First-principles data

monoclinic Ta2IrAl5 in #12, ε_[010] = +3.6%, uniaxial
functional: DFT-r2SCAN
volume: 16 Å³/atom